| Formula | Space group | System | Functional | Result |
|---|---|---|---|---|
| C | Fd-3m | substitutional gadolinium dopant (Gd_C) | DD-RSH-CAM | closest gadolinium–carbon distance, charge state -1 1.97 Å; magnitude of the Gd displacement from its lattice site for defect charge -1 0.09 Å |
| 3C-SiC | F-43m | Gd on C's site | HSE06 | closest gadolinium–carbon distance, charge state +1 2.46 Å; magnitude of the Gd displacement from its lattice site for defect charge +1 0.90 Å; closest gadolinium–carbon distance, charge state 0 2.46 Å; magnitude of the Gd displacement from its lattice site for defect charge 0 0.88 Å |